How well do first-principles methods describe CdCl2-type CdBr2 (R-3m)?

Cohesive energy. Calculations give 2.48 eV/atom with r2SCAN+rVV10. In the lab it is 156.4 kcal/mol, or 2.261 eV per atom (298 K) and 2.27 eV per atom.

Density. Calculations give 5.172 g/cm³ with rev-vdW-DF2, 5.187 g/cm³ with PBE+D3(BJ), 5.3 g/cm³ with HSE06+D3, 5.24 g/cm³ with vdW-DF3-opt2, 5.208 g/cm³ with r2SCAN+D3(BJ), 5.24 g/cm³ with r2SCAN+rVV10 and 5.14 g/cm³ with r2SCAN+D4. In the lab it is 5.19 g/cm³ (298 K) and 5.2 g/cm³ (298 K).

Lattice constant c. Calculations give 18.87 Å with r2SCAN+D3(BJ), 18.89 Å with PBE+D3(BJ) and 18.85 Å with rev-vdW-DF2. In the lab it is 18.67 Å (CdCl2 type), 18.7 Å (trigonal) and 18.8 Å (C19).